- Tl2BeGeTe4 (I-42m): r2SCAN+rVV10 modulus of rigidity 17 GPa, elastic modulus 42 GPa
- PtSnTe (Pca21): r²SCAN modulus of rigidity 60 GPa, elastic modulus 152 GPa